First-principles data

IrCoPbO6 (P312), neutral Pb interstitial (Pb_i), 27-atom cell by DFT-r2SCAN → DOS within ~0.4 eV of EF 0.423 states/eV per atom
manganese gallium nitride (Mn3GaN) (R-3m), substitutional O on the N site (O_N), 1 in 7 by DFT-r2SCAN → DOS within ~0.4 eV of EF 0.572 states/eV per atom, spin polarization near EF -30.11 %, net magnetic moment of the simulation cell (spin only) 75.63 μB, largest local spin magnetic moment μ_spin 3.478 μB
Co2PtNi2Al3 (Cmmm), neutral missing Al atom (V_Al) (14-fold site), 32-atom cell by DFT-HSE06 → DOS within ~0.4 eV of EF 0.419 states/eV per atom
Y3Ru3Ga8 (C2/m), substitutional Cu on the Ru site (Cu_Ru) (4-fold site), 1 in 6 by DFT-PBEsol → DOS within ~0.4 eV of EF 0.514 states/eV per atom
W3MoCrN5 (P3m1), substitutional Bi on the Mo site (Bi_Mo), 1 in 4 by DFT-r2SCAN → DOS within ~0.4 eV of EF 0.380 states/eV per atom, spin polarization near EF 9.77 %, net magnetic moment of the simulation cell (spin only) 9.214 μB, largest local spin magnetic moment μ_spin 2.427 μB
trilayer nickelate La438, substitutional Pb on the Ni site (Pb_Ni) (site 2 of 2), 1 in 6 by DFT-PBEsol (remark: doubtful) → DOS within ~0.4 eV of EF 0.233 states/eV per atom, spin polarization near EF -8.20 %, net magnetic moment of the simulation cell (spin only) 1.074 μB, largest local spin magnetic moment μ_spin 0.570 μB
NbRu2Al (Fm-3m), substitutional Mg on the Al site (Mg_Al), 1 in 8 by DFT-HSE06 → DOS within ~0.4 eV of EF 0.170 states/eV per atom
SrRh4Si3 (P4/mmm), neutral Si-on-Rh antisite defect (Si_Rh), 32-atom cell by r²SCAN+D3(BJ)+SOC → DOS within ~0.4 eV of EF 0.356 states/eV per atom
Ca5Mg4Y (P4/mmm), neutral missing Y atom (V_Y), 40-atom cell by mBEEF → DOS within ~0.4 eV of EF 0.919 states/eV per atom
Mo3Cu4Al4 (Cm) by OFR2 → DOS within ~0.4 eV of EF 0.517 states/eV per atom
PdCu2Se4 (Imma), neutral missing Pd atom (V_Pd), 28-atom cell by DFT-PBEsol → DOS within ~0.4 eV of EF 0.585 states/eV per atom
Ti3VC2P2 (P3m1) by DFT-r2SCAN → DOS within ~0.4 eV of EF 0.437 states/eV per atom